The reaction In-O + H2 → In-H + H-O of one molecule with one In-O bond in In₂O₃ glass (single site chosen for a low-energy product: bond length 2.05 Å, In under attack bound to 5 O, departing O bound to 3 In with angles of 100° and 141° to that bond) was studied in r²SCAN on r²SCAN+rVV10 geometries (remark: not checked against measurements; a learned potential made the glass; the search is unsure in glasses with a metal), where its energy of the unreacted molecule adjacent to the bond vs. the isolated molecule and guest-free glass equals 0.87 eV.
Within r²SCAN with half a core hole, an O atom (neighbours Ga at 1.84 Å (which has 4 O), Ga at 1.96 Å (4 O), In at 2.08 Å (4 O)) in low-density a-InGaZnO₄ model with ρ = 4.75 g·cm⁻³ (defect-free, melt-quenched sample 6, broadened by 1 eV, energy scale aligned to the experimental peak of ZnO) (remark: not checked against measurements; a learned potential made the glass) is found to have a σ_peak (O K-edge absorption, 1st of 4 peaks) of 0.92 Mb, an O K-edge XAS intensity at the top of peak 2 of 4 (as a cross section) of 1.03 Mb, an O K-edge absorption cross section at the 3rd of 4 peaks of 1.11 Mb and an O K-edge absorption cross section at the 4th of 4 peaks of 0.47 Mb.
a supported Sn_4 cluster on bare TiC(100) (no reaction with the surface) was studied in RPBE (remark: the same calculation in r2SCAN+rVV10 missed its lab check), where its heaped or upright form energy, taken relative to the flat-lying form equals 2.01 eV.
Within r²SCAN on HSE06 geometries, a N-on-O substitution paired with a N-on-O substitution in tetragonal rutile SnO₂ (charge -1, spin 1/2, about Cs symmetry, nucleus: Sn with 1 N at 2.02 Å and 5 O at 2.08 to 2.10 Å, 4.18 Å from the atom with the most spin, mean of 2 alike) is found to have an integrated spin magnetization in the atom's Voronoi volume of 0.000 electrons.
An In atom (neighbours O at 2.15, 2.16, 2.19, 2.20, 2.33 and 2.60 Å; nearest metal Zn at 3.16 Å; 3.96 Å from the defect) at an O vacancy holding one H (charge 0; as H on metal; the missing O was bonded to 1 In, 1 Ga and 1 Zn; nearest metals In at 2.0 Å, Zn at 2.2 Å, Ga at 2.4 Å, Zn at 3.1 Å and Zn at 3.2 Å) in amorphous In-Ga-Zn oxide (In:Ga:Zn = 1:1:2) was studied in r2SCAN (remark: a learned potential made the glass; it may ionize in a larger cell; this form is never the stable one in HSE06), where its l = 0 component of the spin population in the atom's PAW augmentation sphere equals 0.005 electrons, its p-projected spin density integrated over the atomic PAW sphere equals 0.002 electrons and its d-orbital spin population in the atom's PAW sphere equals 0.000 electrons.
Cl-doped Zn₂SnO₄ (P₄₁₂₂), 3.12% Cl_O, 1.5×10²¹ cm⁻³ (neutral dopants in a periodic supercell, site with 3 Zn and 1 Sn neighbours, lattice fixed at the undoped host's r2SCAN values, site symmetry 1, without spin-orbit coupling) was studied in HSE06 on r²SCAN geometries (remark: this method missed its lab check), where its optical effective mass for E ∥ c (pure host, rigid bands, equal electron count) equals 0.449 m_e and its m_opt,⊥c (undoped host, RBA, matched electron concentration) equals 0.457 m_e.
Within r2SCAN, Ti-doped Zn₂SnO₄ (P₄₁₂₂), 12.5% Ti_Zn, 3.1×10²¹ cm⁻³ (periodically repeated neutral dopants, site with 6 O neighbors, r2SCAN lattice constants of the pristine host, no SOC) (remark: not checked against measurements) is found to have a host-core-aligned shift of the conduction band minimum (CBM) with doping of -0.015 eV, a Bloch spectral weight of the CB edge of 95 %, a titanium character of the conduction band edge of 1.9 % and an exchange splitting of the conduction band minimum (minority minus majority spin) of 0.030 eV.
the third transition state in the aqueous cleavage of the Zn-O bond of Zn(OH)(H2O)2-OIn(OH)2(H2O) (a cluster model of an oxide of In, Ga, Zn or Sn, such as IGZO or ITO) by H2O2 (keeping its O-O bond) (3 further explicit waters, etchant at 1 mol/L, a path on which the metal first binds the new group; at this point: Zn-O breaks) was studied in ωB97M-V/SMD//B3LYP-D4, where its Wiberg bond index of the Zn–O bond to the leaving group equals 0.03, its IAO charge on the central Zn atom equals 1.55 e and its IAO charge on the leaving O equals -0.94 e.
Within DD-r²SCAN + one-dimensional multiphonon theory with HSE06 coupling, a Ru-on-Ge substitution in rutile GeO₂ [P4₂/mnm] (overall spin moment 3 μB when the defect charge is +1, 2 μB when it is 0) (remark: other routes probably dominate; such values missed their lab check badly, and real capture can be far faster) is found to have a σp(T = 300 K) for direct multiphonon capture of a hole at a defect of charge 0 of 9.9e-24 cm².
A Cd-on-Ge substitution in cristobalite-like GeSe₂ [I4̄2d] was studied in r²SCAN+rVV10, where its nearest-neighbor Cd-Se distance (charge state 0) equals 2.51 Å, its Cd displacement from the ideal lattice site, charge state 0 equals 1.69 Å, its nearest-neighbor Cd-Se distance (charge state -1) equals 2.59 Å, its Cd displacement from the ideal lattice site, charge state -1 equals 0.11 Å, its nearest-neighbor Cd-Se distance (charge state -2) equals 2.63 Å and its Cd displacement from the ideal lattice site, charge state -2 equals 0.03 Å.
Within r2SCAN, a Ge dangling bond with two Ge back bonds and one O back bond near the Ge(001)/GeO₂ interface after H addition (at a depth of 0.8 Å in the Ge from interface 1) (remark: one site in one model; this method missed its lab check) is found to have a Ge–H bond length in charge state 0 of 1.511 Å, a germanium–hydrogen harmonic stretching wavenumber, charge state 0 of 2215 cm⁻¹, a Ge-H stretch wavenumber with anharmonic correction, charge 0 of 2149 cm⁻¹, a harmonic Ge–²H stretching frequency, charge state 0 of 1578 cm⁻¹ and an anharmonically corrected Ge-D stretch wavenumber for charge state 0 of 1544 cm⁻¹.
vapor-phase SiHCl insertion into a bond of NiCl₂ producing Ni(SiHCl₂)Cl was studied in PBE0-D3(BJ)//ωB97X-D3(BJ) (remark: the same calculation in ωB97M-V missed its lab check on transition metals' reaction enthalpies; an atom bridges the metal and another atom in the product), where its enthalpy of reaction at 298 K equals -191.5 kJ/mol.